Calculated properties

crystal, case, theory, remark, result
bare TiN(100) surface, "C atom (bonded to H, 2 C and Co) of intact adsorbed CoCp(CO)2, coverage 0.86 per nm²", r²SCAN+rVV10, "partly dissociated, with a bond stretched by over 18%", bond length d(C-H) 1.12 angstrom; shortest C–C bond 1.42 angstrom; max. C-C bond distance 1.43 angstrom; bond length d(C-Co) 2.28 angstrom; vertical distance above the highest heavy atom of the adsorbate-free surface 2.6 angstrom
clean Cu(111), "C atom (in C6H5CoO; bonded to H, 2 C and Co; one of 5 alike) of the adsorbed product of the step CoCp(CO)2 → Co(C5H5)(CO)* + CO*, coverage 1.14 per nm²", r²SCAN+rVV10, not fully relaxed in its magnetic state; the product may have lower forms, bond length d(C-H) 1.08 angstrom; shortest C–C bond 1.42 angstrom; max. C-C bond distance 1.43 angstrom; bond length d(C-Co) 2.11 angstrom; vertical distance above the highest heavy atom of the adsorbate-free surface 3.1 angstrom
"Ge(100)(2×1) with 0.5 ML OH and 0.5 ML H paired on each dimer, with OH confined to one side of the row", "C atom (in C2H5; bonded to 2 H and C, and to Ge of the surface) of reacted ZnEt2 (split into C2H6OZn (with OH from the slab, on O) and C2H5 (on Ge)), coverage 0.78 per nm²", r²SCAN+rVV10, other products may be lower, bond length d(C-H) 1.09 angstrom; bond length d(C-C) 1.52 angstrom; C(adsorbate)-Ge(surface) bond distance 1.98 angstrom; vertical distance above the highest heavy atom of the adsorbate-free surface 0.4 angstrom
"bare Si0.5Ge0.5(100), with buckled dimers (p(2×2))", "C atom (in CH3In; bonded to 3 H and In) of reacted InMe3 (split into CH3In (on Ge and Si), CH3 (on Ge) and CH3 (on Si)), coverage 0.82 per nm²", r²SCAN+rVV10, one random arrangement of the alloy; other products may be lower, bond length d(C-H) 1.09 angstrom; bond length d(C-In) 2.17 angstrom; vertical distance above the highest heavy atom of the adsorbate-free surface 2.4 angstrom